Calculated properties

isolated Zr atom on defective free-standing ML 1T-HfS2 (one V_S, upper S sublayer) by r2SCAN+rVV10 (remark: not checked against measurements; may not be converged; from below, a trap on the path costs more to leave) -> energy barrier for penetration through the sheet from above, measured from the landing site 2.48 eV, activation energy for passing through the sheet from below, starting from the landing site 2.84 eV
Mg3CdTe4 [P-43m], As_{i}, atomically ordered alloy by r2SCAN+rVV10 -> QTAIM charge of the As atom with the defect in the +1 charge state -0.18 e, QTAIM charge of the As atom with the defect in the 0 charge state -0.69 e, QTAIM charge of the As atom with the defect in the -1 charge state -1.04 e
TiAlN2 [I41/amd], sulfur trapped by the nitrogen vacancy, S, neighbours: 3×Al, 3×Ti, 2×N by PBEsol on rescaled r2SCAN geometries (remark: not checked against measurements; the small cell strains the interstitial, raising its energy) -> ZPE-uncorrected E_bind(S_i–vacancy) with attraction taken as positive 6.03 eV, S–vacancy binding energy (relative to interstitial S, positive for attraction, with r2SCAN ZPE correction) 6.03 eV
Cl-modified Mo(110) (4.8 Cl nm⁻² added to the bare surface), recoil ejection of MoCl from the surface, MoCl kicked as a unit along the outward surface normal, shared ligands included, bound by 10 Mo-Mo, 1 Mo-Cl and 2 Cl-Mo bonds, Mo 1.82 Å below the topmost atom, 0.84 nm² supercell, T = 0 K by RPBE on r2SCAN geometries (remark: the same calculation in r2SCAN missed its lab check on differences between elements' cohesive energies) -> unrelaxed removal energy of neutral MoCl (all atoms fixed) 7.36 eV